Computed values

formula & space group & case & functional & remark & result & experimental value \\
\hline
ZrTiAs2 & P63mc & - & r2SCAN meta-GGA & - & electronic DOS in a window of about ±0.4 eV centered on the Fermi energy 0.442 states/eV per atom & - \\
Zr$_{3}$AgZn$_{2}$ & P4/mmm & V$_{\mathrm{Zn}}^{×}$ center, 24-atom simulation cell, with respect to the elemental phases & r2SCAN meta-GGA & - & E$_{form}$ 1.9 eV & - \\
Sr$_{2}$AuSb(1 1 0) surface & Fm$\bar{3}$m & slab thickness = 11.0 Å & r2SCAN meta-GGA & - & surface energy per unit area 0.6 J/m^2 & - \\
Ca2AlGeAs & P-1 & - & evGW0@r2SCAN & - & theoretical widest band gap in the vicinity of the Fermi level 0.541 eV; theoretical electronic gap between occupied and empty levels 0.541 eV & - \\
Ga$_{6}$Se$_{3}$S$_{2}$ & C2/m & - & MACE-MPA-0 (machine-learned potential) & - & V/N 21 Å³ per atom & - \\
PtAu & P4/nmm & - & r2SCAN meta-GGA & - & electronic DOS in a window of about ±0.4 eV centered on the Fermi energy 0.805 states/eV per atom & - \\
CoVO$_{4}$(0 0 1) surface & C2/m & slab thickness = 11.8 Å & r2SCAN+rVV10 & - & electron affinity 5.6 eV & - \\
Mg$_{4}$YPt$_{2}$(0 0 1) surface & P4$_{2}$/mnm & slab thickness = 6.7 Å & HSE06 hybrid DFT & doubtful & electronic DOS in a window of about ±0.2 eV centered on the Fermi energy 0.449 states/eV per atom & - \\
half-Heusler TiPtGe & - & Mg$_{\mathrm{Pt}}$ center, on 1 of 8 sublattice sites & r2SCAN meta-GGA & - & net spin magnetization integrated over the cell 2 Bohr magnetons; maximum site-projected spin moment 0.485 Bohr magnetons & - \\
MnFePd$_{3}$Ni$_{3}$ & P4mm & Cu$_{\mathrm{Mn}}$ center, on 1 of 4 sublattice sites & DFT (PBEsol) & - & energy of substitution 0.4 eV & - \\
Mo$_{4}$Cr$_{3}$ & I4/mmm & - & PET-OMat-S (machine-learned potential) & - & V/N 14 Å³ per atom & - \\
AgZn2AlSe4 & I-42m & Ni substituting for Al, 1 in 5 & HISS & - & theoretical widest band gap in the vicinity of the Fermi level 1.129 eV; theoretical electronic gap between occupied and empty levels 1.129 eV; net spin magnetization integrated over the cell 3 Bohr magnetons; maximum site-projected spin moment 1.585 Bohr magnetons & - \\
CaAuAs & P31m & Si substituting for As (next to 3 Au and 6 Ca), 1 in 9 & r2SCAN meta-GGA & - & theoretical electronic gap between occupied and empty levels 0.000 eV & - \\
Ba$_{2}$CaSnTe$_{4}$ & P2/m & - & HSE06 hybrid DFT & - & theoretical widest band gap in the vicinity of the Fermi level 2.124 eV; theoretical electronic gap between occupied and empty levels 2.124 eV & - \\
Ga$_{5}$PSb$_{4}$(1 0 0) surface & Imm2 & slab thickness = 8.5 Å & r2SCAN meta-GGA & - & mean NN distance 2.523 Å; film thickness t from the outermost nuclear positions 7.113 Å; shortest nearest-neighbor distance 2.322 Å & - \\
YCu$_{4}$Ga$_{6}$ & P$\bar{6}$m2 & Si$_{\mathrm{Ga}}$ center (12-fold site), Si doping level: 5.56% & HSE06 hybrid DFT & - & electronic DOS in a window of about ±0.4 eV centered on the Fermi energy 0.275 states/eV per atom & - \\
MgMoRh$_{2}$ & P4/mmm & In$_{\mathrm{Mg}}$ center, on 1 of 8 sublattice sites & HSE06 hybrid DFT & - & energy of substitution -0.3 eV & - \\
aluminium oxide (Al$_{2}$O$_{3}$) & Pm & V$_{\mathrm{O}}^{×}$ center (site 1 of 9), cell size N$_{atoms}$ = 30 & HSE06 hybrid DFT & - & theoretical widest band gap in the vicinity of the Fermi level 4.115 eV; theoretical electronic gap between occupied and empty levels 4.115 eV & undoped Al2O3 (α (sapphire), R-3c): band gap = 8.8 eV \\
Co$_{2}$Al$_{2}$Ge & P$\bar{3}$m1 & Al$_{\mathrm{Ge}}^{×}$ center, 30-atom simulation cell, with respect to the elemental phases & HSE06 hybrid DFT & doubtful: it includes the strain energy of another functional's geometry & E$_{form}$ -0.2 eV & - \\
Ca$_{2}$Pd$_{3}$Ag & P6$_{3}$/mmc & - & r2SCAN meta-GGA & - & electronic DOS in a window of about ±0.4 eV centered on the Fermi energy 0.384 states/eV per atom & - \\
Zn$_{2}$GeTe$_{4}$ & I$\bar{4}$2m & - & HSE06 hybrid DFT & - & theoretical widest band gap in the vicinity of the Fermi level 1.306 eV; theoretical electronic gap between occupied and empty levels 1.306 eV & - \\
LaZr8 & I4/mmm & neutral He interstitial, 27-atom cell & r2SCAN+SOC & - & electronic DOS in a window of about ±0.4 eV centered on the Fermi energy 1.223 states/eV per atom & - \\
SrGaSi & I4$_{1}$md & Ba$_{\mathrm{Sr}}$ center, on 1 of 10 sublattice sites & DFT (PBEsol) & - & energy of substitution 0.2 eV & - \\
WAl5 & C2/c & Hf substituting for W, 1 in 6 & DFT (PBEsol) & - & electronic DOS in a window of about ±0.4 eV centered on the Fermi energy 0.240 states/eV per atom & - \\